Computed values

r²SCAN+rVV10 gives NaAgGa2O4 [I-4] an E_form of -1.72 eV per atom.
r2SCAN gives U4BC3 [C2/m] an E_form of -0.17 eV per atom.
PBE gives Na2LiTaO4 [C2/c] an E_form of -2.36 eV per atom.
r2SCAN gives BeIn2S4 [I-42m] an E_form of -0.88 eV per atom.
PBE gives EuMgPtSn [F-43m] an E_form of -0.56 eV per atom.
r²SCAN+rVV10 gives CsTaS3 [Pna21] an E_form of -1.37 eV per atom.
r2SCAN gives NaCo2O4H [P-3m1] (spin polarisation off) an E_form of -1.41 eV per atom.
r²SCAN+rVV10 predicts that KCuHgI4 [I-4] has an E_form of -0.66 eV per atom.
r2SCAN predicts that LiCuSe [Pnma] has an E_form of -0.73 eV per atom.
r²SCAN+rVV10 gives Ga6Al2S9 [P3m1] an E_form of -0.91 eV per atom.
r²SCAN+rVV10 gives TiSnO3 [R3m] an E_form of -2.51 eV per atom.
PBE gives Ga2Te5 [I4/m] an E_form of -0.24 eV per atom.
PBE gives Ba2TbNbO6 [I4/m] an E_form of -3.08 eV per atom.
r2SCAN gives AgScP2S6 [P-31c] an E_form of -0.79 eV per atom.
r²SCAN+rVV10 predicts that HfS2 [P63mc] has an E_form of -1.80 eV per atom.
r²SCAN+rVV10 gives PtC6Bi2 [R-3m] an E_form of -0.01 eV per atom.